Calculated properties

Calculations on Zn_Al at the Σ3 (111)[1-10] STGB in CsCl-type RhAl (most compressed Al substitutional site, solute coverage 1/0.61 nm⁻²) with r2SCAN meta-GGA (remark: not checked against measurements) yield an energy change on moving the solute from a substitutional site in bulk RhAl to the segregation site of 0.11 eV.
With r2SCAN meta-GGA, we obtain for an O atom (neighbours Ga at 1.86 Å (which has 3 O), In at 2.13 Å (5 O), In at 2.21 Å (5 O); 1.88 Å from the defect) at an O vacancy with one H 3.6 Å away (charge -1; as H on metal; the missing O was bonded to 3 In and 1 Ga; the metals nearest to the vacant site are Ga at 1.3 Å, In at 1.7 Å, In at 2.6 Å, In at 2.6 Å and In at 3.7 Å) in amorphous oxide of In and Ga in the atomic ratio 3:1 (remark: such values missed their lab check; a learned potential made the glass; metals trap two of the electrons, and in HSE06 such forms are almost never as stable as charge +1; the sign means little, as η is near 1) a ¹⁷O QCC (C_Q) of 4.01 MHz and an EFG tensor asymmetry of 0.94.
With HSE06 hybrid DFT, we obtain for the tantalum–scandium complex (TaZr–ScZr) in monoclinic ZrO2 (charge -1, spin 1/2, about C1 symmetry, nucleus: Zr with 7 O at 2.05 to 2.28 Å, 3.45 Å from the atom with the most spin) (remark: hardly checked against measurements for such a metal; the isotropic part is numerically unsure by about 3 MHz; the isotropic part lacks core polarization) a zirconium-91 principal hyperfine coupling (smallest in magnitude) of -10.6 MHz, a ⁹¹Zr hyperfine interaction tensor eigenvalue of second-largest magnitude of -12.0 MHz and an A(⁹¹Zr) principal value (largest in magnitude) of -12.6 MHz.
Calculations on Au adatom on clean wz-ZnO(10-10), single-adatom limit with HSE06+D3(BJ)//r²SCAN+rVV10 (remark: the same calculation in r2SCAN+rVV10 missed its lab check on metal adatoms) yield a ΔE_ads from the free atom (negative = exothermic) of -1.414 eV.
With r²SCAN with half a core hole, we obtain for an O atom (of a hydroxyl; neighbours Ga at 1.87 Å (which has 4 O), Ga at 2.20 Å (5 O), Ga at 2.31 Å (5 O); H at 1.008 Å; 1.01 Å from the defect) at interstitial H (charge +1; as a hydroxyl; nearest metals Ga at 2.2 Å, Ga at 2.4 Å, Ga at 2.7 Å, Ga at 2.7 Å and Ga at 2.8 Å) in amorphous oxide of In and Ga in the atomic ratio 1:2 (1 eV broadening, energies calibrated against the measured ZnO peak) (remark: such values missed their lab check; a learned potential made the glass; includes a lasting rearrangement of the glass) an onset energy of the oxygen K-edge NEXAFS spectrum at the 0.25 Mb level of 534.36 eV, an O K-edge XAS centroid (528–548 eV) of 540.42 eV, an energy of the 1st of 3 peaks in the oxygen K-edge X-ray absorption spectrum of 536.1 eV, a hν at the 2nd of 3 O K-edge absorption maxima of 539.4 eV and an O K-edge XANES peak position (peak 3 of 3) of 547.2 eV.
Calculations on MoBr3 adsorbed on Si-terminated Mo5Si3(110) with RPBE//rev-vdW-DF2 (remark: the same calculation in rev-vdW-DF2 missed its lab check on binding energies) yield an adsorption free energy in the harmonic approximation at 200 °C and 10 Pa of -1.97 eV, an adsorption free energy in the harmonic approximation at 300 °C and 10 Pa of -1.66 eV and an adsorption free energy in the harmonic approximation at 400 °C and 10 Pa of -1.36 eV.
With HSE06 hybrid DFT, we obtain for La/V co-substituted Pca2₁ ZrO2 (La on 3.12% of cation sites, V on 3.12% of cation sites) (zero external stress, random alloy modelled by one Zr30LaVO64 SQS) (remark: not checked against measurements) a K_VRH of 180 GPa and a Hill average of the shear modulus, μ_H of 90 GPa.
Calculations on a regular Ga-O bond near the interface of amorphous SiO2 on β-Ga2O3(-201) (0.0 Å into the β-Ga2O3 from interface 1, total charge 0, reaction: Ga-O + HF → Ga-F + H-O) with HISS (remark: one path at one site in one model; may include a change elsewhere in the stack; not checked against measurements) yield a reaction energy of 0.09 eV.